Simulation summary

When the reaction H2* + Cl* → HCl* + H* on Ni-terminated δ-Ni2Si(100) (axes b < a < c) precovered with 5.7 Cl per nm² (in-plane cell area 1.05 nm²) is calculated with rev-vdW-DF2, the breaking H–H bond length in the transition state is 1.17 angstrom, the H–Cl distance in the transition state, forming bond is 1.53 angstrom, the absolute value of the transition-state imaginary frequency, frozen slab is 826 cm^-1, the Q_ads^TS (Bader, net) is -0.34 e and the ZPE correction to Ea,fwd is -0.13 eV.